First-principles data

## TaNb2 (space group I4/mmm), (001) surface, 9.8 Å film
MS-PBEl results
DOS within ~0.2 eV of EF: 0.985 states/eV per atom